[r2SCAN+rVV10] KHf12B16Bi7 (P3m1) (remark: the magnetic order is undecided): total magnetic moment per atom = 0.03 μ_B/atom